Computed values

SCAN+rVV10 run on BeAg2SnTe3Se in P1, #1 (remark: doubtful: it includes the strain energy of another functional's geometry) finished: formation energy from the elements = -0.22 eV per atom
PBEsol run on Sc6BiSb3Te2 in C2, #5 (remark: doubtful: it relaxed to a cell whose proportions differ from the given one's by over 8%) finished: formation energy from the elements = -1.04 eV per atom
HSE06 run on ordered Sc0.75Ga0.25N in Cmmm, #65 finished: formation energy from the elements = -1.58 eV per atom
LDA run on calcium magnesium titanium oxide (CaMgTi2O6) in R3, #146 finished: formation energy from the elements = -3.39 eV per atom
PET-OMat-S (machine-learned potential) run on In3GaSbAs3 in Amm2 finished: formation energy from the elements = -0.21 eV per atom
SevenNet-0 (machine-learned potential) run on ordered Rb2Te0.5Se0.5 in P4/mmm, #123 finished: formation energy from the elements = -1.04 eV per atom
r2SCAN+D3(BJ)-ATM run on calcium gallium sulfide (CaGa2S4) in Cccm, #66 finished: formation energy from the elements = -1.38 eV per atom
HSE06 run on potassium bismuth selenide (K3BiSe4) in Cmmm, #65 finished: formation energy from the elements = -0.66 eV per atom
HSE06 run on hafnium tungsten zirconium carbide (HfWZr2C4) in Pmmm, #47 finished: formation energy from the elements = -0.73 eV per atom
HSE06 run on intermetallic Pt3Cu5 in R-3m, #166 finished: formation energy from the elements = -0.19 eV per atom
r²SCAN run on In2GaAs2Sb in Cm, #8 finished: formation energy from the elements = -0.32 eV per atom
AM05 run on yttrium cobalt phosphide (YCo2P2) in I4/mmm, #139 (remark: doubtful: it includes the strain energy of another functional's geometry) finished: formation energy from the elements = -1.14 eV per atom
PET-OMat-S (machine-learned potential) run on intermetallic RhNi3 in I4/mmm, #139 finished: formation energy from the elements = 0.02 eV per atom
r²SCAN run on ordered Hf0.75Zr0.25Ge in Cm, #8 finished: formation energy from the elements = -0.72 eV per atom
r2SCAN+D3(BJ) run on ZnSnAsSb in R3m, #160 finished: formation energy from the elements = -0.12 eV per atom
MACE-MPA-0 (machine-learned potential) run on BaSrMgB2O6 in Cm, #8 finished: formation energy from the elements = -2.91 eV per atom
PBEsol run on Hf3NbC2N2 in P4mm, #99 finished: formation energy from the elements = -1.30 eV per atom
PBEsol run on GaB2P3 in Imm2 finished: formation energy from the elements = -0.29 eV per atom
PET-OMat-S (machine-learned potential) run on scandium chromium nitride (Sc2CrN3) in C2/m, #12 finished: formation energy from the elements = -1.44 eV per atom
MACE-MPA-0+D3(BJ) (machine-learned potential) run on Sn3S4Se2 in P3m1 finished: formation energy from the elements = -0.50 eV per atom
HSE06 run on Y3InO in Pm-3m (remark: doubtful: it includes the strain energy of another functional's geometry) finished: formation energy from the elements = -1.54 eV per atom
LDA run on calcium indium lead iodide (CaIn2PbI6) in R3, #146 finished: formation energy from the elements = -1.21 eV per atom
PBEsol run on Bi2SiO5 in Cmc2_1, #36 finished: formation energy from the elements = -1.90 eV per atom
r²SCAN run on BaSr2O3 in Immm finished: formation energy from the elements = -2.72 eV per atom